Computed values

When intermetallic CoCuSn2 in #164 (-2.4% biaxial strain in the (11-20) plane) is calculated with optB86b-vdW, the mean atomic volume is 17.3 Å³ per atom. When a free-standing 2D crystal of WMoTe4 (tungsten molybdenum telluride) is calculated with GLLB-SC, the hole effective mass mh* harmonically averaged over directions is 0.520 m_0.